DFT results

the aqueous oxidation of the Ge-Si bond of GeH2-Si on an edge of a ten-atom cage cut from silicon and capped with H, as on a (100) face, with Si elsewhere (a cluster model of SiGe) by HO2⁻ (stepwise oxidation mechanism, 3 additional explicit waters, etchant concentration 1 mol/L) was studied in PBE0-D3(BJ)/SMD//B3LYP-D4 (remark: this method missed its lab check; ωB97M-V's barriers for Ge and SiGe are far above those from measured etch rates), where its Gibbs free energy of activation ΔG‡ at 25 °C for the greatest climb from the reactants or any previously reached minimum equals 51.9 kJ/mol and its per-bond log10 TST rate (rate in s⁻¹) for 1 M etchant at T = 25 °C equals 3.7.

Within ωB97M-V/C-PCM//B3LYP-D4, the attack of aqueous HO2⁻ on the Si model cluster Si(SiH3)(OH)2-SiH3 that splits the Si–Si bond while preserving the anion's O–O linkage (explicit solvation by 3 further H2O, 1 mol dm⁻³ etchant, associative mechanism as an alternative to the lowest route found) (remark: this method missed its lab check) is found to have a Gibbs free energy of activation ΔG‡ at 25 °C for the greatest climb from the reactants or any previously reached minimum of 28.4 kJ/mol.

the aqueous cleavage of the Si-N bond of SiH-NH at a corner of the cage Si4(NH)6, whose other corners bear H (a cluster model of silicon nitride) by HF (3 further explicit waters, etchant at 1 mol/L, an alternative to the lowest path found, direct path with no adduct) was studied in ωB97M-V/C-PCM//B3LYP-D4 (remark: this method missed its lab check; the vibrations don't confirm a saddle; ωB97M-V's Si-N barriers are far below those from measured etch rates), where its Gibbs free energy of activation ΔG‡ at 25 °C for the greatest climb from the reactants or any previously reached minimum equals 35.5 kJ/mol.

Within r2SCAN-D4/SMD//B3LYP-D4, Ge-Si bond breaking by HF(aq) in SiGe modeled as a Ge(OH)2F-SiH3 cluster (3 additional explicit waters, etchant concentration 1 mol/L, direct mechanism with no adduct formation, alternative to the lowest-energy path located) (remark: this method missed its lab check; ωB97M-V's barriers for Ge and SiGe are far above those from measured etch rates) is found to have a Gibbs free energy of activation ΔG‡ at 25 °C for the greatest climb from the reactants or any previously reached minimum of 169.2 kJ/mol.

the aqueous cleavage of the Hf-N bond of Hf(NH2)3-NHHf(NH2)3 (a cluster model of a nitrogen-rich nitride of Hf) by F⁻ (alternative path (not the lowest found) with the incoming ligand adding to the metal first, 3 extra explicit waters, 1 M etchant) was studied in PBE0-D3(BJ)/SMD//B3LYP-D4 (remark: this method missed its lab check; the metal has fewer neighbors than in many solids, so may react far more easily than its film; the metal may hold too few waters; ωB97M-V's barriers on metals are below measured ones; forms with a further bridge, which can be much lower, were left out), where its Gibbs free energy of activation ΔG‡ at 25 °C for the greatest climb from the reactants or any previously reached minimum equals 32.7 kJ/mol.

the aqueous cleavage of the Ge-H bond of GeH(SiH3)2-H (a cluster model of SiGe) by water (3 further explicit waters, in pure water, direct path with no adduct) was studied in LC-ωPBE-D3(BJ)/SMD//B3LYP-D4 (remark: this method missed its lab check; ωB97M-V's barriers for Ge and SiGe are far above those from measured etch rates), where its Gibbs free energy of activation ΔG‡ at 25 °C for the greatest climb from the reactants or any previously reached minimum equals 189.1 kJ/mol and its log10 k (Eyring, per bond, k in s⁻¹, 25 °C, pure water) equals -20.3.

Within LC-ωPBE-D3(BJ)/SMD//B3LYP-D4, the aqueous cleavage of the P-O bond of [PH(O)2-OCH2CH3]⁻ by acid hydrolysis with H3O⁺ (1 M etchant, +3 explicit H2O, direct reaction, no adduct formed) (remark: this method missed its lab check) is found to have a Gibbs free energy of activation ΔG‡ at 25 °C for the greatest climb from the reactants or any previously reached minimum of 113.6 kJ/mol and a per-bond log10 TST rate (rate in s⁻¹) for 1 M etchant at T = 25 °C of -7.1.

aqueous-phase Si–N bond cleavage by H2O, aided by F⁻, in the SiN_x model cluster Si(OH)3-N(SiH3)2 (1 M etchant, +3 explicit H2O, direct reaction, no adduct formed) was studied in PBE0-D3(BJ)/SMD//B3LYP-D4 (remark: this method missed its lab check; ωB97M-V's Si-N barriers are far below those from measured etch rates), where its Gibbs free energy of activation ΔG‡ at 25 °C for the greatest climb from the reactants or any previously reached minimum equals 97.7 kJ/mol and its per-bond log10 TST rate (rate in s⁻¹) for 1 M etchant at T = 25 °C equals -4.3.

hydrolytic cleavage of the silicon–nitrogen bond of the SiCN model compound Si(OH)3-NHSi(CH3)3 by H3O⁺ in aqueous acid (plus 3 explicit H2O, etchant conc. 1 M, proceeding associatively) was studied in ωB97M-V/C-PCM//B3LYP-D4 (remark: this method missed its lab check; ωB97M-V's Si-N barriers are far below those from measured etch rates), where its Gibbs free energy of activation ΔG‡ at 25 °C for the greatest climb from the reactants or any previously reached minimum equals 42.4 kJ/mol and its per-bond log10 TST rate (rate in s⁻¹) for 1 M etchant at T = 25 °C equals 5.4.

peracetic acid oxidation of the Ge-H bond of Ge(OH)3-H in water (stepwise oxidation mechanism, 3 additional explicit waters, etchant concentration 1 mol/L) was studied in ωB97M-V/SMD//B3LYP-D4 (remark: this method missed its lab check; B3LYP-D4 and ωB97M-V disagree, so the saddle may be misplaced; probably too high, as this functional overestimates saddles with a long O-O bond; ωB97M-V's barriers for Ge and SiGe are far above those from measured etch rates), where its Gibbs free energy of activation ΔG‡ at 25 °C for the greatest climb from the reactants or any previously reached minimum equals 135.3 kJ/mol, its per-bond log10 TST rate (rate in s⁻¹) for 1 M etchant at T = 25 °C equals -10.9 and its log10 of the dilute-limit bimolecular TST rate constant per bond in M⁻¹ s⁻¹ at 25 °C equals -10.9.

the GeH(GeH3)2–OH + H3PO4 reaction in water (Ge–O cleavage, cluster model of Ge) (3 additional explicit waters, etchant concentration 1 mol/L, direct mechanism with no adduct formation, alternative to the lowest-energy path located) was studied in ωB97M-V/C-PCM//B3LYP-D4 (remark: this method missed its lab check; rough, as a constrained structure stands in for a saddle), where its Gibbs free energy of activation ΔG‡ at 25 °C for the greatest climb from the reactants or any previously reached minimum equals 74.9 kJ/mol.

the aqueous reaction of HCl with Si(NHSiH3)2(OH)–NHSiH3 (a molecular model of silicon nitride) to cleave the Si–N linkage (1 M pre-complexed etchant, +3 explicit H2O, associative route) was studied in ωB97M-V/SMD//B3LYP-D4 (remark: this method missed its lab check; ωB97M-V's Si-N barriers are far below those from measured etch rates), where its Gibbs free energy of activation ΔG‡ at 25 °C for the greatest climb from the reactants or any previously reached minimum equals 42.3 kJ/mol and its log10 of the per-bond transition state theory rate in s⁻¹ at 25 °C with 1 M preformed etchant complex equals 5.4.

the aqueous cleavage of the Si-N bond of Si(CH3)(NH2)2-NHSiH3 (a cluster model of SiCN) by HF (3 further explicit waters, etchant at 1 mol/L, an alternative to the lowest path found, associative path) was studied in ωB97M-V/C-PCM//B3LYP-D4 (remark: this method missed its lab check; ωB97M-V's Si-N barriers are far below those from measured etch rates), where its Gibbs free energy of activation ΔG‡ at 25 °C for the greatest climb from the reactants or any previously reached minimum equals 71.6 kJ/mol.

Within ωB97M-V/SMD//B3LYP-D4, aqueous-phase H2O2 oxidation of the Ge-H bond in GeF3-H (stepwise oxidation mechanism, 3 additional explicit waters, etchant concentration 1 mol/L) (remark: this method missed its lab check; probably too high, as this functional overestimates saddles with a long O-O bond; ωB97M-V's barriers for Ge and SiGe are far above those from measured etch rates) is found to have a Gibbs free energy of activation ΔG‡ at 25 °C for the greatest climb from the reactants or any previously reached minimum of 109.7 kJ/mol, a per-bond log10 TST rate (rate in s⁻¹) for 1 M etchant at T = 25 °C of -6.4 and a log10 of the dilute-limit bimolecular TST rate constant per bond in M⁻¹ s⁻¹ at 25 °C of -6.4.

Within r2SCAN-D4/SMD//B3LYP-D4, the Si–H bond-breaking reaction of Si(GeH3)(OH)2–H, a cluster model for SiGe, with HF2⁻(aq) (plus 3 explicit H2O, etchant conc. 1 M, proceeding associatively) (remark: this method missed its lab check) is found to have a Gibbs free energy of activation ΔG‡ at 25 °C for the greatest climb from the reactants or any previously reached minimum of 43.6 kJ/mol and a per-bond log10 TST rate (rate in s⁻¹) for 1 M etchant at T = 25 °C of 5.2.

Ge–H bond oxidation in GeH(GeH3)2-H (germanium cluster model) by aqueous H2SO5 (3 more explicit waters, c(etchant) = 1 mol/L, etchant preassembled, oxidation in one step) was studied in r2SCAN-D4/SMD//B3LYP-D4 (remark: this method missed its lab check; B3LYP-D4 and ωB97M-V disagree, so the saddle may be misplaced; ωB97M-V's barriers for Ge and SiGe are far above those from measured etch rates), where its Gibbs free energy of activation ΔG‡ at 25 °C for the greatest climb from the reactants or any previously reached minimum equals 62.1 kJ/mol and its log10 of the per-bond transition state theory rate in s⁻¹ at 25 °C with 1 M preformed etchant complex equals 1.9.